Simulation summary

| crystal | system | theory | remark | maximum depth d_max of Ne below the topmost host atom (negative above it) [Å] | largest energy transferred to a single slab atom [eV] |
|---|---|---|---|---|---|
| surface obtained by adding 13.5 F atoms per nm² to pristine Si(100) with tilted dimers in p(2×2) order | one impact of a neutral 25 eV Ne atom, incident along the surface normal, aim point 0.1 Å from the topmost Si, trajectory 1.30 Å from one F (0.8 Å above the top) and 1.50 Å from another F (0.6 Å above the top), T = 0 K | PBEsol molecular dynamics | not checked against measurements; one trajectory, not a mean | -1.07 | 7.94 |